Simulation summary

## NaLi2N3O6 (space group Imm2)
r²SCAN0 results
remark: doubtful: it includes the strain energy of another functional's geometry
energy of mixing from NaNO2 and LiNO2 in the Imm2 structure: 11.48 meV/atom